Computed values

DFT-PBE predicts that CrTi6C4Nb (P-6m2) has an average volume per atom of 12.7 Å3/atom. MACE-MPA-0 (machine-learned potential) predicts that Si3Fe (Fm-3m) has a formation energy from the elements of 0.27 eV per atom. PET-OMat-S (machine-learned potential) predicts that Cd5SnS2Se4 (P3m1) has an average volume per atom of 29.9 Å3/atom. DFT-PBEsol gives Ba2CdB6O12 (R-3) a formation energy from the elements of -2.56 eV per atom.